First-principles data

Calculations on gaseous Ge(vinyl)⁻ (triplet, anion of: vinylgermanium) with B2GP-PLYP-D3(BJ)//ωB97X-D3(BJ) (remark: the singlet is spin-contaminated, so the true gap is probably about twice this) yield an electronic energy difference (singlet minus triplet) of 0.21 eV. With r2SCAN-D4//ωB97X-D3(BJ), we obtain for gaseous Ti(NMe2)2 (name: bis(dimethylamido)titanium) (remark: the singlet is spin-contaminated, so the true gap is probably about twice this) an electronic energy difference (singlet minus triplet) of 0.31 eV. Calculations on gaseous ZrEtCl (name: chloro(ethyl)zirconium) with r2SCAN-D4//ωB97X-D3(BJ) (remark: the singlet is spin-contaminated, so the true gap may differ much; a ground state's spin is unsure) yield an electronic energy difference (singlet minus triplet) of 0.18 eV. Calculations on gaseous RuHCl2⁻ (triplet, anion of: dichlorohydridoruthenium) with r2SCAN-D4//ωB97X-D3(BJ) (remark: the singlet is spin-contaminated, so the true gap is probably about twice this) yield an electronic energy difference (singlet minus triplet) of 0.32 eV. Calculations on gaseous TiCp2Cl⁻ (triplet, anion of: chlorobis(cyclopentadienyl)titanium) with ωB97M-V//ωB97X-D3(BJ) (remark: the singlet is spin-contaminated, so the true gap may differ much) yield an electronic energy difference (singlet minus triplet) of 0.23 eV. Calculations on gaseous ZrF⁻ (triplet, anion of: zirconium monofluoride) with PBE0-D3(BJ)//ωB97X-D3(BJ) (remark: the singlet is spin-contaminated, so the true gap is probably about twice this) yield an electronic energy difference (singlet minus triplet) of 0.25 eV. Calculations on gaseous ScBr (name: scandium monobromide) with r2SCAN-D4//ωB97X-D3(BJ) (remark: the singlet is spin-contaminated, so the true gap may differ much; a ground state's spin is unsure) yield an electronic energy difference (singlet minus triplet) of 0.08 eV. Calculations on gaseous IrClBr3⁻ (triplet, anion of: tribromochloroiridium) with ωB97M-V//ωB97X-D3(BJ) (remark: the singlet is spin-contaminated, so the true gap is probably about twice this) yield an electronic energy difference (singlet minus triplet) of 0.29 eV. Calculations on gaseous Nb(NMe2)2⁺ (triplet, cation of: bis(dimethylamido)niobium) with B2GP-PLYP-D3(BJ)//ωB97X-D3(BJ) (remark: the singlet is spin-contaminated, so the true gap is probably about twice this) yield an electronic energy difference (singlet minus triplet) of 0.24 eV. Calculations on gaseous RhS⁻ (triplet, anion of: rhodium monosulfide) with ωB97M-V//ωB97X-D3(BJ) (remark: the singlet is spin-contaminated, so the true gap is probably about twice this) yield an electronic energy difference (singlet minus triplet) of 0.28 eV. With B2GP-PLYP-D3(BJ)//ωB97X-D3(BJ), we obtain for gaseous RhBr(CO) (name: bromo(carbonyl)rhodium) (remark: the singlet is spin-contaminated, so the true gap may differ much) an electronic energy difference (singlet minus triplet) of 0.24 eV. Calculations on gaseous VOF2⁻ (triplet, anion of: difluorooxovanadium) with PBE0-D3(BJ)//ωB97X-D3(BJ) (remark: the singlet is spin-contaminated, so the true gap may differ much) yield an electronic energy difference (singlet minus triplet) of 0.30 eV. Calculations on gaseous RhF(OH)⁻ (triplet, anion of: fluoro(hydroxo)rhodium) with r2SCAN-D4//ωB97X-D3(BJ) (remark: the singlet is spin-contaminated, so the true gap is probably about twice this) yield an electronic energy difference (singlet minus triplet) of 0.45 eV. Calculations on gaseous S(OH)⁺ (triplet, cation of: hydroxosulfur) with ωB97M-V//ωB97X-D3(BJ) (remark: the singlet is spin-contaminated, so the true gap is probably about twice this) yield an electronic energy difference (singlet minus triplet) of 0.29 eV. Calculations on gaseous Ru(PhEt) (name: (ethylbenzene)ruthenium) with PBE0-D3(BJ)//ωB97X-D3(BJ) (remark: the singlet is spin-contaminated, so the true gap is probably about twice this) yield an electronic energy difference (singlet minus triplet) of 0.35 eV. Calculations on gaseous WHF3 (name: trifluorohydridotungsten) with PBE0-D3(BJ)//ωB97X-D3(BJ) (remark: the singlet is spin-contaminated, so the true gap is probably about twice this) yield an electronic energy difference (singlet minus triplet) of 0.39 eV. With r2SCAN-D4//ωB97X-D3(BJ), we obtain for gaseous Ni(OH)2 (name: dihydroxonickel) (remark: the singlet is spin-contaminated, so the true gap is probably about twice this) an electronic energy difference (singlet minus triplet) of 0.47 eV. With B2GP-PLYP-D3(BJ)//ωB97X-D3(BJ), we obtain for gaseous Mo(OAc)3⁺ (triplet, cation of: tris(acetato)molybdenum) (remark: the singlet is spin-contaminated, so the true gap is probably about twice this) an electronic energy difference (singlet minus triplet) of 0.41 eV. Calculations on gaseous TaHCl⁺ (triplet, cation of: chlorohydridotantalum) with PBE0-D3(BJ)//ωB97X-D3(BJ) (remark: the singlet is spin-contaminated, so the true gap is probably about twice this) yield an electronic energy difference (singlet minus triplet) of 0.26 eV. Calculations on gaseous ZrF(NH2) (name: amidofluorozirconium) with r2SCAN-D4//ωB97X-D3(BJ) (remark: the singlet is spin-contaminated, so the true gap may differ much; a ground state's spin is unsure) yield an electronic energy difference (singlet minus triplet) of 0.10 eV. Calculations on gaseous ReH4⁺ (triplet, cation of: rhenium tetrahydride) with PBE0-D3(BJ)//ωB97X-D3(BJ) (remark: the singlet is spin-contaminated, so the true gap is probably about twice this) yield an electronic energy difference (singlet minus triplet) of 0.51 eV. With PBE0-D3(BJ)//ωB97X-D3(BJ), we obtain for gaseous Te2 (name: ditellurium) (remark: the singlet is spin-contaminated, so the true gap is probably about twice this) an electronic energy difference (singlet minus triplet) of 0.20 eV. Calculations on gaseous OsCl3⁺ (triplet, cation of: osmium trichloride) with r2SCAN-D4//ωB97X-D3(BJ) (remark: the singlet is spin-contaminated, so the true gap is probably about twice this) yield an electronic energy difference (singlet minus triplet) of 0.26 eV. With r2SCAN-D4//ωB97X-D3(BJ), we obtain for gaseous PbF⁻ (triplet, anion of: lead monofluoride) (remark: the singlet is spin-contaminated, so the true gap is probably about twice this) an electronic energy difference (singlet minus triplet) of 0.20 eV. With B2GP-PLYP-D3(BJ)//ωB97X-D3(BJ), we obtain for gaseous O2 (name: oxygen) (remark: the singlet is spin-contaminated, so the true gap is probably about twice this) an electronic energy difference (singlet minus triplet) of 0.48 eV. Calculations on gaseous TiCl(NH3)⁺ (triplet, cation of: amminechlorotitanium) with r2SCAN-D4//ωB97X-D3(BJ) (remark: the singlet is spin-contaminated, so the true gap is probably about twice this) yield an electronic energy difference (singlet minus triplet) of 0.45 eV. With ωB97M-V//ωB97X-D3(BJ), we obtain for gaseous Mo(O2CH)3⁺ (triplet, cation of: tris(formato)molybdenum) (remark: the singlet is spin-contaminated, so the true gap is probably about twice this) an electronic energy difference (singlet minus triplet) of 0.38 eV. With PBE0-D3(BJ)//ωB97X-D3(BJ), we obtain for gaseous MoCl4(NCMe) (name: (acetonitrile)tetrachloromolybdenum) (remark: the singlet is spin-contaminated, so the true gap is probably about twice this) an electronic energy difference (singlet minus triplet) of 0.34 eV. Calculations on gaseous RhF (name: rhodium monofluoride) with B2GP-PLYP-D3(BJ)//ωB97X-D3(BJ) (remark: the singlet is spin-contaminated, so the true gap may differ much) yield an electronic energy difference (singlet minus triplet) of 0.22 eV. Calculations on gaseous WCl5(OMe2)⁻ (triplet, anion of: pentachloro(dimethyl ether)tungsten) with B2GP-PLYP-D3(BJ)//ωB97X-D3(BJ) (remark: the singlet is spin-contaminated, so the true gap is probably about twice this) yield an electronic energy difference (singlet minus triplet) of 0.34 eV. Calculations on gaseous Ir(OAc) (name: (acetato)iridium) with ωB97M-V//ωB97X-D3(BJ) (remark: the singlet is spin-contaminated, so the true gap may differ much; a ground state's spin is unsure) yield an electronic energy difference (singlet minus triplet) of 0.08 eV. With r2SCAN-D4//ωB97X-D3(BJ), we obtain for gaseous CuF(OH)⁺ (triplet, cation of: fluoro(hydroxo)copper) (remark: the singlet is spin-contaminated, so the true gap is probably about twice this; a ground state's spin is unsure) an electronic energy difference (singlet minus triplet) of 0.11 eV.